DFT results

With rev-vdW-DF2, we obtain for Bi4GeSe7 (#164) a formation energy of -0.36 eV/atom.

With r2SCAN+U, we obtain for CrLi2O3 (#70) a largest atomic moment of 1.67 μB, a magnetisation of 0.00 T and a lead of parallel spins over the best other order of -16.7 meV per magnetic atom.

Calculations on Ga5La3O12 (#230) with r2SCAN, Reuss's bound at 300 K yield a Reuss bulk modulus at 300 K by r2SCAN of 154.7 GPa.

With HSE06, we obtain for ZnGaAlO4 (Imma) a computed least direct gap of 5.16 eV.

Calculations on Ga3In3Tl2Te14 (#82) (temperature: 600, bands: hse06, doping: 19) with r2SCAN's bands fitted to HSE06's (with spin-orbit coupling) yield a band gap of the bands used, in HSE06 with spin-orbit coupling, negative for an overlap of 1.27 eV.

Calculations on SnCu2Mg (#194) with r2SCAN yield a formation energy of -0.05 eV/atom.

Calculations on Cu3Zn (I4/mmm) with r2SCAN yield a density of 8.92 g/cm³, an energy above competing phases of -3 meV/atom, a cohesive energy of 3.36 eV/atom and a states at Fermi level of 0.27 per eV per atom.

With HSE06, we obtain for Ti2BiKO6 (#107) a computed band gap of 3.97 eV. As measured, K0.5Bi0.5TiO3 (alloy, P4mm) has an optical gap of 3.01 eV (ceramic, direct, UV-visible).